We ran DFT-LDA on ZrCo2 (Fd-3m) and found that its density of states within about 0.2 eV of the Fermi level is 1.226 states/eV per atom.
We ran DFT (PBEsol) on Ca4Zr3TiO12 (P4/mmm) (at 2 GPa) and found that its mean electron mass is 0.68 electron masses.
When monoclinic VF$_{4}$ (P2$_{1}$/c) (ferromagnetic) is calculated with r2SCAN+D3(BJ) (remark: doubtful), the lattice constant a is 5.210 Å.
We ran DFT (PBEsol) on trigonal Nb$_{3}$CrAl$_{2}$B$_{2}$ (P3m1) and found that its volume is 14.1 Å³ per atom.